{"compound": "Al2 O6 Pb1 Ti1 (001)", "space_group": "C2/c", "system": "11.1-Å-thick slab", "method": "r2SCAN+rVV10", "conduction band minimum below the vacuum level [eV]": 3.4}
{"compound": "Al2 Ga1 Sb3 (010)", "space_group": "Cc", "system": "19.5-Å-thick slab", "method": "r2SCAN+D4", "conduction band minimum below the vacuum level [eV]": 4.1}
{"compound": "Pb3 S5 Zn2 (010)", "space_group": "C2/m", "system": "4.1-Å-thick slab", "method": "r²SCAN", "conduction band minimum below the vacuum level [eV]": 3.5}
{"compound": "ordered AlAs0.25Sb0.75 (11-20)", "space_group": "P3m1", "system": "4.3-Å-thick slab", "method": "EV93", "conduction band minimum below the vacuum level [eV]": 3.3}
{"compound": "ordered Mg0.5Zn0.5Se (110)", "space_group": "I-42d", "system": "8.2-Å-thick slab", "method": "HSE06", "conduction band minimum below the vacuum level [eV]": 3.3}
{"compound": "Cu1 F6 Ni1 (11-20)", "space_group": "R-3", "system": "9.7-Å-thick slab", "method": "HSEsol", "remark": "doubtful: this k-mesh is coarse for a metal", "conduction band minimum below the vacuum level [eV]": 8.7}
{"compound": "beta-RbSiH3 (001)", "system": "13.2-Å-thick slab", "method": "PBEsol", "conduction band minimum below the vacuum level [eV]": 2.3}
{"compound": "MgSnGe2O6", "space_group": "R3", "system": "sheet, 2 layers", "method": "rVV10", "remark": "doubtful", "conduction band minimum below the vacuum level [eV]": 2.8}
{"compound": "Br1 H1 S1 Tl2 (100)", "space_group": "P21/m", "system": "6.0-Å-thick slab", "method": "HSE06", "conduction band minimum below the vacuum level [eV]": 2.4}
{"compound": "Cu2SnS3", "space_group": "Cmc21", "system": "(100) surface, 11.4 Å film", "method": "r²SCAN", "conduction band minimum below the vacuum level [eV]": 4.5}
{"compound": "As1 Cu1 O2", "space_group": "P-1", "system": "nanosheet, 3 layers thick", "method": "LDA+U", "conduction band minimum below the vacuum level [eV]": 3.5}
{"compound": "K2NiF4-type Ca2SiO4 (100)", "space_group": "I4/mmm", "system": "5.3-Å-thick slab", "method": "r2SCAN+D3(BJ)", "conduction band minimum below the vacuum level [eV]": 1.4}
{"compound": "AgAlS2", "space_group": "Pna21", "system": "(010) surface, 3.9 Å film", "method": "HISS", "conduction band minimum below the vacuum level [eV]": 3.0}
{"compound": "ordered BaSe0.5Te0.5 (11-20)", "space_group": "R-3m", "system": "19.0-Å-thick slab", "method": "HSEsol", "conduction band minimum below the vacuum level [eV]": 2.3}
{"compound": "Be1 Hg1 S2 (100)", "space_group": "Pna21", "system": "6.4-Å-thick slab", "method": "PBEsol", "conduction band minimum below the vacuum level [eV]": 4.2}
{"compound": "double perovskite La2ZnPtO6 (010)", "system": "8.6-Å-thick slab", "method": "HISS", "conduction band minimum below the vacuum level [eV]": 4.3}
{"compound": "Ag2 Cr2 Mn1 S6 (010)", "space_group": "C2/m", "system": "5.1-Å-thick slab", "method": "r2SCAN+rVV10", "remark": "doubtful: the run may have ended in a false, metastable or unconverged electronic or spin state", "conduction band minimum below the vacuum level [eV]": 5.0}
{"compound": "Cu1 P1 S1 (010)", "space_group": "Pnma", "system": "7.1-Å-thick slab", "method": "PBEsol", "conduction band minimum below the vacuum level [eV]": 5.2}
{"compound": "Al1 Ba1 H1 Sn1", "system": "film, in (11-20) orientation,, thickness: approx. 11 Å, indexing: ordered cell", "method": "mTASK", "conduction band minimum below the vacuum level [eV]": 2.6}
{"compound": "La2NiTiO6", "space_group": "R-3", "system": "(11-20) surface, 11.1 Å film", "method": "r2SCAN+rVV10", "remark": "not the ground state", "conduction band minimum below the vacuum level [eV]": 3.4}
{"compound": "S5 Sn1 Te1 W2", "space_group": "Cm", "system": "nanosheet, 2 layers thick", "method": "r2SCAN+rVV10", "remark": "doubtful", "conduction band minimum below the vacuum level [eV]": 5.5}
{"compound": "Sr4CaTe5", "space_group": "I4/mmm", "system": "(110) surface, 13.1 Å film", "method": "r²SCAN", "conduction band minimum below the vacuum level [eV]": 2.5}
{"compound": "Al1 As1 Ga1 Sb1 (11-20)", "space_group": "R3m", "system": "10.4-Å-thick slab", "method": "LDA", "conduction band minimum below the vacuum level [eV]": 4.3}
{"compound": "NaGeP", "space_group": "P63mc", "system": "(11-20) surface, 3.6 Å film", "method": "r2SCAN+rVV10", "conduction band minimum below the vacuum level [eV]": 2.6}
{"compound": "H2 K1 Mn1 O5 P1 (100)", "space_group": "Pmn21", "system": "5.7-Å-thick slab", "method": "PBEsol", "remark": "not the ground state", "conduction band minimum below the vacuum level [eV]": 2.4}
{"compound": "Ca5 O6 Sr1 (010)", "space_group": "C2/m", "system": "10.3-Å-thick slab", "method": "HSE06", "conduction band minimum below the vacuum level [eV]": 1.2}
{"compound": "Pt3 S2 Se2 Te2 (010)", "space_group": "Cm", "system": "3.8-Å-thick slab", "method": "PBEsol", "conduction band minimum below the vacuum level [eV]": 4.8}
{"compound": "Cr1 I6 Li1 Rb2", "system": "film, in (10-10) orientation,, around 14 Å in thickness, indices relative to the ordered structure's axes, outermost I exchanged for Br", "method": "HSE06", "conduction band minimum below the vacuum level [eV]": 3.7}
{"compound": "Sc6AlN7", "space_group": "C2/m", "system": "(001) surface, 13.8 Å film", "method": "r²SCAN", "conduction band minimum below the vacuum level [eV]": 2.9}
{"compound": "F6 Ir1 K1 (11-20)", "space_group": "R-3m", "system": "11.4-Å-thick slab", "method": "r²SCAN", "conduction band minimum below the vacuum level [eV]": 7.3}
{"compound": "BiSbTe3", "space_group": "P21/m", "system": "sheet, 2 layers", "method": "r2SCAN+D3(BJ)", "conduction band minimum below the vacuum level [eV]": 4.3}
{"compound": "In1 Mn1 Sc1 Se3 (110)", "space_group": "Cmcm", "system": "11.1-Å-thick slab", "method": "HSE06", "remark": "not the ground state; doubtful", "conduction band minimum below the vacuum level [eV]": 4.1}